r²SCAN gives the niobium molybdenum tin silicide Nb4MoSn2Si in I4/mcm a net moment of 0.00 μB per atom. r²SCAN predicts that the Gd-Mg-In compound GdMgIn in P-62m has a net moment of 0.00 μB per atom. r2SCAN+rVV10 gives In3Se2S2 in C2/m a net moment of 0.00 μB per atom. r²SCAN predicts that CsNaTe in P4/nmm has a net moment of 0.00 μB per atom. r²SCAN predicts that Fe3Pd8 in I4/mmm has a net moment of 1.10 μB per atom. r2SCAN+rVV10 predicts that the magnesium beryllium telluride MgBeTe2 in I-42d has a net moment of 0.00 μB per atom. r²SCAN predicts that CaMn3Al9 in C2/m has a net moment of 0.00 μB per atom. r2SCAN+rVV10 predicts that BiAsS3 in P212121 has a net moment of 0.00 μB per atom. r²SCAN gives the Li-Ac-Cu compound Li2AcCu9 in P4/mbm a net moment of 0.00 μB per atom. r2SCAN+rVV10 predicts that silicon dibromide dichloride (SiBr2Cl2) in P21/c has a net moment of 0.00 μB per atom. r2SCAN+rVV10 predicts that Ag8Cu8Zn8Sn7OsSe32 in I-4 has a net moment of 0.00 μB per atom. r²SCAN predicts that HfTaN3 in Pnma has a net moment of 0.00 μB per atom. r2SCAN+rVV10 predicts that AgCuZnGeTe4 in I-4 has a net moment of 0.00 μB per atom. r²SCAN gives the lithium zinc germanide LiZnGe in P-6m2 a net moment of 0.00 μB per atom. r2SCAN+rVV10 predicts that half-Heusler YNiBi in F-43m has a net moment of 0.00 μB per atom. r²SCAN predicts that the thulium cobalt germanide TmCoGe2 in Cmcm (remark: 4f moments left out) has a net moment of 0.00 μB per atom. r²SCAN gives the Ti-Cu-Sn compound Ti5CuSn3 in P63/mcm a net moment of 0.26 μB per atom. r2SCAN+rVV10 predicts that the strontium hafnium sulfide Sr2HfS4 in Pbam has a net moment of 0.00 μB per atom. r²SCAN predicts that the tantalum iron boride TaFeB in P-62m has a net moment of 0.11 μB per atom. r²SCAN gives the titanium molybdenum nitride TiMoN2 in Pnma a net moment of 0.00 μB per atom. r2SCAN+U predicts that Mn2GaSbO6 in R3 has a net moment of 0.00 μB per atom. r²SCAN gives the Fe-Sn compound Fe6Sn23 in Fm-3m a net moment of 0.00 μB per atom. BEEF-vdW gives the zirconium germanide Zr2Ge in I4/mcm a net moment of 0.00 μB per atom. r²SCAN gives the hafnium niobium carbide HfNb2C3 in C2/m a net moment of 0.00 μB per atom. LDA gives Hf2Si in I4/mcm a net moment of 0.00 μB per atom. r²SCAN predicts that Ag7SeS3 in Cm has a net moment of 0.00 μB per atom. PBEsol gives the Co-Au-Sn compound CoAuSn2 in P-3m1 a net moment of 0.00 μB per atom. r²SCAN predicts that the barium niobium sulfide Ba3Nb2S7 in I4/mmm has a net moment of 0.00 μB per atom. r2SCAN+rVV10 predicts that ordered K0.5Na0.5S in P63/mmc has a net moment of 0.00 μB per atom. LDA gives the hafnium nickel silicide Hf3Ni2Si3 in Cmcm a net moment of 0.00 μB per atom. r²SCAN predicts that Cu2SiSe2S in Cmc21 has a net moment of 0.00 μB per atom. r²SCAN predicts that triclinic potassium gadolinium double molybdate (remark: the magnetic order is undecided) has a net moment of 0.00 μB per atom.